| Formula | Case | Theory | Remark | ¹⁷O quadrupolar coupling constant C_Q [MHz] |
|---|---|---|---|---|
| melt-quenched amorphous InGaZnO4 (quench rate 3 K/ps) | O atom (bonded to 2 Ga and 1 Zn; 2.28 Å from the defect) at an O vacancy holding one H (charge -1; as H on metal; the missing O was bonded to 2 Ga and 1 Zn; nearest metals Zn at 1.4 Å, Ga at 1.4 Å, Ga at 2.0 Å, Zn at 3.4 Å and Zn at 3.7 Å) | HSE06 on r²SCAN geometries | such values missed their lab check; a learned potential made the glass; it may ionize in a larger cell; metals trap two of the electrons, and in HSE06 such forms are almost never as stable as charge +1 | -6.55 |